* Ca₆Si₂Bi [Immm]: DFT-r2SCAN interband contribution to ε2 at 3 eV 12, interband contribution to ε2 at 5 eV 5.1